Simulation summary

Calculations on KReN₂ (P6₃/mmc) with r²SCAN yield a computed band gap of 0.00 eV.
Calculations on Ba₂IrNbO₆ (Fm3̄m) with HSE06 yield a computed band gap of 2.96 eV.
With HSE06, we obtain for K2Li2BaNiAs2S2 (Pmma) a computed band gap of 1.50 eV.
Calculations on Mg₂TiB₄F (R3̄m) with r²SCAN yield a computed band gap of 0.00 eV.